Calculated properties

We ran r2SCAN on Y$_2$CuZn$_3$Al$_4$ [P$\bar{4}$m2] and found that its plasma frequency is 5.14 eV, its rms Fermi velocity is 7.84 ×10⁵ m/s, its resistivity times mean free path is 15.1 ×10⁻¹⁶ Ω m², its lowest plasma frequency is 4.91 eV, its highest plasma frequency is 5.25 eV and its resistivity times mean free path along best axis is 14.4 ×10⁻¹⁶ Ω m².
We ran r2SCAN on Sc4Co2Rh [R-3m] and found that its plasma frequency is 2.22 eV, its rms Fermi velocity is 3.22 ×10⁵ m/s, its resistivity times mean free path is 35.0 ×10⁻¹⁶ Ω m², its lowest plasma frequency is 2.18 eV, its highest plasma frequency is 2.31 eV and its resistivity times mean free path along best axis is 34.4 ×10⁻¹⁶ Ω m².